Relaxed structures from a DFT study of Si on C's site at the 30° Shockley partial in C (Fd-3m)

They can include metastable forms and reference structures, such as a clean host or a free molecule. Learned potentials proposed many of the starting structures, and made any amorphous part.

The defect in the dipole's cell (C575Si), relaxed in r2SCAN:
576
Lattice="13.4648 -12.3769 0.6472 12.7765 12.3769 -0.4994 0 0 10.0687" pbc="T T T"
C 7.861 5.919 -0.176
C 10.814 3.853 -0.057
C 16.619 4.382 -0.077
C 12.256 5.909 -0.054
C 16.606 5.913 -0.087
C 9.331 6.43 -0.11
C 18.047 6.432 -0.129
C 9.342 7.982 -0.091
C 9.402 1.787 -0.024
C 13.777 1.802 0.011
C 10.849 2.313 -0.017
C 15.212 2.321 -0.013
C 15.18 3.86 -0.045
C 12.268 4.368 -0.045
C 13.71 6.42 -0.05
C 13.718 7.959 -0.035
C 10.817 8.485 -0.042
C 15.168 8.469 -0.044
C 10.854 10.027 0.009
C 15.191 10.007 -0.007
C 12.328 10.541 0.032
C 8.114 -0.288 0.133
C 12.399 -0.258 0.084
C 9.506 0.245 0.076
C 8.138 -1.849 0.206
C 18.385 -4.359 0.308
C 6.73 -3.939 0.311
C 6.731 -2.453 0.303
C 5.275 -4.428 0.373
C 19.857 -3.828 0.378
C 19.856 -2.252 0.361
C 3.849 -1.861 0.468
C 21.376 -1.772 0.605
C 3.884 -0.283 0.56
C 2.503 0.247 0.624
C 2.63 1.812 0.742
C 25.877 -0.27 0.762
C 24.458 0.262 0.8
C 4.131 2.315 0.804
C 21.503 -0.22 0.87
C 4.165 3.862 0.863
C 21.665 2.386 0.992
C 21.678 3.91 1.007
C 5.647 4.359 0.977
C 7.126 6.446 1.044
C 20.229 1.903 1.114
C 8.608 3.844 1.139
C 18.784 4.411 1.109
C 18.774 5.931 1.103
C 6.024 -0.435 1.202
C 7.183 1.747 1.155
C 15.95 1.811 1.247
C 8.639 2.298 1.187
C 17.376 2.34 1.2
C 13.004 3.855 1.224
C 17.35 3.877 1.169
C 10.071 4.366 1.179
C 14.449 4.37 1.214
C 10.064 5.913 1.168
C 14.437 5.907 1.205
C 11.527 6.424 1.2
C 15.882 6.421 1.185
C 11.538 7.967 1.218
C 15.887 7.953 1.194
C 13 8.477 1.235
C 14.58 -0.254 1.331
C 18.893 -0.207 1.313
C 11.659 0.256 1.332
C 16.011 0.268 1.304
C 11.594 1.798 1.266
C 13.037 2.315 1.257
C 13.034 10.019 1.277
C 14.492 10.533 1.279
C 11.747 -10.547 1.384
C 13.206 -10.035 1.385
C 13.239 -8.489 1.428
C 14.703 -7.975 1.447
C 11.801 -5.912 1.437
C 11.786 -4.366 1.444
C 13.236 -3.854 1.438
C 13.202 -2.313 1.406
C 10.283 -1.802 1.414
C 14.646 -1.796 1.398
C 10.225 -0.264 1.358
C 7.345 0.205 1.351
C 10.346 -7.961 1.468
C 10.345 -6.427 1.474
C 14.718 -6.428 1.464
C 16.185 -5.917 1.495
C 16.173 -4.368 1.485
C 8.879 -3.877 1.493
C 17.636 -3.847 1.525
C 8.857 -2.339 1.462
C 17.603 -2.298 1.477
C 6.006 -1.908 1.55
C 19.058 -1.749 1.509
C 20.214 0.431 1.463
C 19.127 -6.45 1.618
C 7.443 -5.935 1.556
C 7.444 -4.414 1.554
C 20.599 -4.364 1.687
C 4.554 -3.916 1.657
C 4.57 -2.393 1.672
C 22.08 -3.87 1.8
C 4.736 0.213 1.794
C 22.111 -2.324 1.86
C 23.612 -1.824 1.921
C 1.783 -0.278 1.863
C 0.365 0.247 1.896
C 23.736 -0.261 2.039
C 22.355 0.273 2.104
C 4.865 1.764 2.059
C 22.387 1.851 2.195
C 6.386 2.248 2.304
C 6.387 3.824 2.286
C 20.953 4.423 2.289
C 7.86 5.92 2.341
C 19.502 2.449 2.361
C 19.499 3.936 2.352
C 7.86 4.356 2.357
C 16.622 4.381 2.44
C 16.609 5.913 2.43
C 9.329 6.431 2.408
C 18.053 6.432 2.388
C 9.341 7.983 2.428
C 18.123 0.288 2.531
C 9.393 1.784 2.496
C 13.78 1.802 2.527
C 18.096 1.849 2.458
C 10.846 2.309 2.501
C 15.215 2.321 2.504
C 10.812 3.852 2.461
C 15.183 3.86 2.472
C 12.267 4.367 2.473
C 12.256 5.909 2.464
C 13.711 6.421 2.467
C 13.72 7.961 2.482
C 10.815 8.486 2.478
C 15.173 8.471 2.473
C 10.851 10.028 2.528
C 15.204 10.012 2.508
C 13.915 -10.57 2.624
C 12.407 -0.256 2.599
C 16.731 -0.24 2.588
C 9.467 0.244 2.606
C 13.84 0.26 2.58
C 12.324 10.541 2.553
C 11.046 -10.021 2.67
C 15.388 -10.042 2.653
C 11.067 -8.48 2.705
C 15.428 -8.496 2.704
C 12.517 -7.974 2.693
C 12.519 -6.418 2.672
C 9.597 -5.917 2.738
C 13.989 -5.908 2.713
C 9.607 -4.379 2.737
C 13.975 -4.367 2.706
C 15.431 -3.853 2.72
C 11.046 -3.833 2.694
C 11.019 -2.307 2.668
C 15.393 -2.311 2.681
C 8.116 -1.832 2.727
C 12.461 -1.798 2.651
C 16.839 -1.785 2.688
C 8.023 -0.298 2.661
C 16.906 -7.989 2.753
C 8.166 -6.436 2.785
C 16.932 -6.434 2.767
C 18.395 -5.924 2.836
C 18.389 -4.359 2.823
C 6.712 -3.897 2.832
C 6.699 -2.352 2.824
C 5.274 -4.42 2.891
C 19.861 -3.832 2.894
C 19.864 -2.264 2.875
C 3.884 -1.86 2.982
C 21.397 -1.782 3.11
C 3.988 -0.303 3.065
C 2.55 0.242 3.123
C 20.269 0.427 3.172
C 25.867 -0.271 3.29
C 21.58 -0.229 3.32
C 24.445 0.258 3.326
C 2.641 1.806 3.253
C 4.136 2.308 3.317
C 4.168 3.859 3.378
C 20.254 1.9 3.537
C 21.674 2.391 3.49
C 21.682 3.912 3.518
C 5.649 4.357 3.493
C 18.786 4.412 3.636
C 18.778 5.932 3.63
C 7.125 6.446 3.563
C 7.161 1.739 3.682
C 8.632 2.291 3.707
C 17.376 2.341 3.723
C 8.604 3.841 3.657
C 13.004 3.854 3.74
C 17.35 3.878 3.692
C 10.07 4.364 3.696
C 14.449 4.37 3.73
C 10.063 5.912 3.685
C 14.437 5.907 3.721
C 11.527 6.423 3.716
C 15.882 6.42 3.702
C 11.538 7.966 3.735
C 15.886 7.951 3.713
C 11.72 -5.847 3.834
C 18.97 -0.205 3.762
C 11.662 0.254 3.842
C 16.006 0.269 3.831
C 11.596 1.797 3.781
C 15.949 1.812 3.77
C 13.038 2.314 3.774
C 13.001 8.476 3.751
C 13.036 10.018 3.792
C 14.495 10.533 3.793
C 11.742 -10.557 3.902
C 13.213 -10.058 3.889
C 13.246 -8.533 3.931
C 11.769 -4.339 3.936
C 13.203 -2.312 3.924
C 10.287 -1.808 3.927
C 14.647 -1.793 3.917
C 10.233 -0.266 3.868
C 14.578 -0.252 3.856
C 7.269 0.203 3.936
C 10.347 -7.963 3.98
C 14.712 -7.98 3.963
C 10.32 -6.418 3.968
C 14.763 -6.421 3.969
C 16.211 -5.917 3.998
C 16.183 -4.361 4
C 8.882 -3.878 4.005
C 13.239 -3.85 3.952
C 17.644 -3.841 4.04
C 8.86 -2.341 3.975
C 17.613 -2.29 3.992
C 19.082 -1.741 4.016
C 19.126 -6.451 4.135
C 7.449 -5.935 4.067
C 7.446 -4.415 4.062
C 20.597 -4.363 4.206
C 4.551 -3.92 4.179
C 4.561 -2.401 4.208
C 5.981 -1.905 4.16
C 22.077 -3.867 4.321
C 22.106 -2.317 4.382
C 23.6 -1.82 4.445
C 1.794 -0.278 4.37
C 0.375 0.248 4.407
C 4.657 0.218 4.378
C 5.969 -0.433 4.524
C 23.688 -0.258 4.575
C 22.244 0.287 4.634
C 4.844 1.774 4.589
C 22.344 1.837 4.716
C 6.379 2.259 4.825
C 6.384 3.827 4.805
C 20.96 4.415 4.808
C 19.537 2.349 4.875
C 19.521 3.895 4.866
C 7.859 4.356 4.875
C 7.86 5.919 4.858
C 16.608 5.913 4.947
C 9.33 6.43 4.925
C 18.051 6.432 4.905
C 9.342 7.982 4.944
C 18.217 0.299 5.037
C 9.402 1.785 5.011
C 13.777 1.801 5.045
C 18.12 1.832 4.971
C 10.849 2.311 5.017
C 15.212 2.321 5.022
C 10.814 3.853 4.977
C 15.181 3.86 4.989
C 12.268 4.368 4.989
C 16.62 4.382 4.957
C 12.256 5.908 4.981
C 13.71 6.42 4.985
C 13.718 7.959 5
C 10.817 8.485 4.993
C 15.169 8.468 4.991
C 10.854 10.027 5.044
C 15.192 10.007 5.027
C 13.92 -10.566 5.145
C 12.399 -0.259 5.119
C 16.775 -0.239 5.092
C 9.507 0.241 5.111
C 13.833 0.258 5.099
C 12.328 10.54 5.068
C 11.015 -10.049 5.191
C 15.391 -10.044 5.171
C 11.046 -8.526 5.224
C 15.431 -8.498 5.221
C 12.516 -8.15 5.209
Si 12.532 -6.427 5.235
C 14.159 -5.855 5.241
C 14.011 -4.339 5.228
C 11.047 -3.854 5.227
C 15.449 -3.826 5.238
C 11.02 -2.318 5.195
C 15.407 -2.296 5.198
C 8.14 -1.851 5.24
C 12.459 -1.802 5.172
C 16.853 -1.776 5.203
C 8.115 -0.29 5.168
C 16.907 -7.991 5.272
C 8.175 -6.435 5.311
C 16.928 -6.437 5.291
C 9.616 -5.912 5.271
C 9.609 -4.38 5.259
C 18.387 -4.358 5.343
C 6.732 -3.94 5.346
C 6.732 -2.454 5.337
C 18.392 -5.924 5.358
C 5.277 -4.429 5.408
C 19.858 -3.829 5.413
C 19.856 -2.253 5.396
C 3.85 -1.861 5.502
C 21.375 -1.773 5.641
C 3.884 -0.284 5.595
C 2.503 0.246 5.659
C 25.877 -0.272 5.799
C 24.457 0.257 5.836
C 2.63 1.811 5.778
C 4.131 2.315 5.84
C 21.501 -0.223 5.906
C 4.165 3.862 5.9
C 21.663 2.384 6.028
C 21.678 3.909 6.044
C 5.647 4.358 6.013
C 20.229 1.903 6.15
C 18.786 4.412 6.144
C 18.778 5.931 6.14
C 7.125 6.446 6.08
C 6.025 -0.436 6.236
C 7.183 1.746 6.189
C 8.639 2.297 6.222
C 17.377 2.341 6.235
C 8.608 3.844 6.174
C 17.351 3.878 6.203
C 10.071 4.366 6.213
C 14.449 4.37 6.248
C 10.063 5.913 6.203
C 14.437 5.907 6.239
C 11.527 6.424 6.234
C 15.883 6.421 6.219
C 15.887 7.953 6.229
C 18.894 -0.207 6.348
C 16.013 0.27 6.339
C 11.594 1.797 6.301
C 15.951 1.812 6.282
C 13.037 2.314 6.292
C 13.003 3.854 6.258
C 11.538 7.967 6.252
C 13 8.477 6.269
C 13.034 10.019 6.312
C 14.492 10.533 6.314
C 11.745 -10.556 6.423
C 13.215 -10.058 6.438
C 13.203 -2.312 6.443
C 14.649 -1.793 6.434
C 10.226 -0.267 6.395
C 14.581 -0.252 6.367
C 7.345 0.205 6.386
C 11.659 0.254 6.367
C 13.248 -8.533 6.477
C 10.344 -7.965 6.511
C 14.713 -7.981 6.482
C 10.314 -6.418 6.548
C 14.765 -6.422 6.516
C 16.211 -5.919 6.549
C 16.182 -4.363 6.525
C 11.769 -4.341 6.517
C 8.881 -3.877 6.532
C 13.24 -3.85 6.482
C 8.858 -2.34 6.499
C 17.606 -2.296 6.513
C 10.285 -1.808 6.454
C 19.059 -1.748 6.545
C 20.214 0.431 6.498
C 7.449 -5.934 6.596
C 11.713 -5.852 6.639
C 7.446 -4.414 6.591
C 17.64 -3.844 6.562
C 6.007 -1.908 6.584
C 19.125 -6.451 6.656
C 20.599 -4.364 6.722
C 4.555 -3.917 6.691
C 4.571 -2.394 6.706
C 22.08 -3.87 6.835
C 4.737 0.212 6.829
C 22.111 -2.325 6.895
C 1.783 -0.278 6.9
C 0.365 0.246 6.94
C 23.611 -1.824 6.957
C 23.736 -0.261 7.076
C 22.355 0.273 7.139
C 4.865 1.764 7.095
C 22.387 1.851 7.232
C 6.386 2.248 7.339
C 6.387 3.824 7.321
C 20.953 4.423 7.328
C 19.502 2.449 7.397
C 19.499 3.936 7.389
C 7.86 4.356 7.392
C 7.86 5.919 7.376
C 9.329 6.431 7.443
C 18.053 6.432 7.423
C 9.393 1.784 7.531
C 18.096 1.849 7.494
C 10.846 2.309 7.535
C 15.215 2.321 7.538
C 10.812 3.852 7.495
C 15.183 3.86 7.506
C 12.267 4.367 7.507
C 16.622 4.381 7.474
C 12.256 5.909 7.498
C 16.609 5.913 7.464
C 13.711 6.421 7.502
C 9.341 7.983 7.462
C 13.72 7.961 7.516
C 10.815 8.486 7.512
C 15.173 8.471 7.507
C 15.204 10.012 7.542
C 12.407 -0.256 7.635
C 16.731 -0.24 7.623
C 9.467 0.244 7.641
C 13.84 0.26 7.615
C 18.123 0.288 7.566
C 13.78 1.802 7.562
C 10.851 10.028 7.563
C 12.323 10.541 7.589
C 13.916 -10.571 7.674
C 11.046 -10.021 7.708
C 15.388 -10.042 7.693
C 11.066 -8.48 7.746
C 15.428 -8.496 7.742
C 12.517 -7.973 7.739
C 13.975 -4.367 7.748
C 11.019 -2.307 7.721
C 15.393 -2.311 7.718
C 12.461 -1.797 7.691
C 16.839 -1.785 7.724
C 8.023 -0.298 7.696
C 16.906 -7.99 7.792
C 8.165 -6.435 7.839
C 12.517 -6.418 7.792
C 16.931 -6.435 7.816
C 9.596 -5.917 7.803
C 13.989 -5.908 7.759
C 9.607 -4.378 7.783
C 15.432 -3.853 7.758
C 11.046 -3.833 7.76
C 8.116 -1.832 7.762
C 18.395 -5.924 7.881
C 5.274 -4.42 7.926
C 18.388 -4.359 7.861
C 6.713 -3.897 7.868
C 19.862 -3.832 7.93
C 6.699 -2.352 7.858
C 19.864 -2.263 7.91
C 3.884 -1.86 8.017
C 21.397 -1.781 8.146
C 3.989 -0.303 8.1
C 2.551 0.242 8.159
C 20.27 0.428 8.21
C 25.866 -0.271 8.328
C 2.642 1.807 8.29
C 21.582 -0.226 8.356
C 24.446 0.262 8.363
C 4.136 2.308 8.353
C 4.167 3.859 8.414
C 21.675 2.394 8.526
C 5.648 4.357 8.529
C 20.255 1.9 8.573
C 21.682 3.914 8.556
C 7.126 6.446 8.598
C 7.161 1.739 8.716
C 8.632 2.291 8.741
C 8.605 3.841 8.691
C 17.349 3.877 8.727
C 10.07 4.364 8.73
C 18.784 4.412 8.671
C 10.063 5.912 8.72
C 18.774 5.932 8.667
C 15.881 6.42 8.736
C 15.885 7.951 8.747
C 18.969 -0.206 8.798
C 11.596 1.798 8.816
C 15.948 1.811 8.804
C 13.038 2.315 8.808
C 17.375 2.34 8.758
C 13.004 3.855 8.775
C 14.449 4.37 8.765
C 14.436 5.907 8.755
C 11.527 6.423 8.751
C 11.538 7.966 8.769
C 13.001 8.476 8.785
C 13.036 10.018 8.827
C 14.494 10.534 8.827
C 11.744 -10.547 8.941
C 13.204 -10.034 8.943
C 10.232 -0.262 8.904
C 14.577 -0.254 8.892
C 11.662 0.256 8.877
C 16.004 0.267 8.866
C 13.238 -8.489 8.984
C 10.348 -7.959 9.023
C 14.703 -7.974 8.999
C 10.346 -6.425 9.038
C 14.717 -6.427 9.019
C 11.801 -5.911 9.036
C 11.786 -4.366 9.01
C 16.175 -4.366 9.039
C 8.88 -3.877 9.044
C 13.236 -3.854 8.996
C 8.859 -2.339 9.012
C 13.201 -2.313 8.961
C 17.61 -2.293 9.027
C 10.285 -1.802 8.967
C 14.644 -1.797 8.953
C 7.269 0.204 8.97
C 7.443 -5.936 9.107
C 16.185 -5.916 9.05
C 7.444 -4.414 9.099
C 17.64 -3.844 9.077
C 19.08 -1.742 9.052
C 19.126 -6.451 9.173
C 20.598 -4.362 9.241
C 4.55 -3.92 9.213
C 4.56 -2.401 9.242
C 5.981 -1.905 9.195
C 22.077 -3.867 9.356
C 22.106 -2.316 9.417
C 1.794 -0.276 9.405
C 4.657 0.219 9.412
C 0.373 0.253 9.441
C 23.6 -1.818 9.479
C 5.968 -0.433 9.558
C 23.69 -0.254 9.61
C 4.844 1.774 9.623
C 22.251 0.294 9.668
C 22.353 1.852 9.751
C 6.384 3.827 9.839
C 20.957 4.415 9.842
C 6.379 2.26 9.859
C 19.536 2.349 9.909
C 19.519 3.894 9.901
C 7.86 4.356 9.909
C 18.119 1.83 10.006
C 16.771 -0.243 10.127
C 13.833 0.259 10.133
C 18.214 0.296 10.072
C 13.916 -10.556 10.18
C 11.034 -10.023 10.225
C 15.389 -10.04 10.205
C 11.02 -2.315 10.229
C 15.395 -2.31 10.232
C 12.458 -1.8 10.206
C 16.847 -1.785 10.237
C 11.063 -8.481 10.261
C 15.426 -8.494 10.256
C 12.518 -7.97 10.251
C 16.902 -7.99 10.306
C 8.172 -6.436 10.346
C 12.525 -6.425 10.266
C 16.917 -6.436 10.325
C 9.618 -5.917 10.304
C 13.985 -5.912 10.27
C 9.61 -4.382 10.294
C 13.974 -4.369 10.261
C 11.052 -3.856 10.262
C 15.43 -3.854 10.273
C 18.389 -5.924 10.392
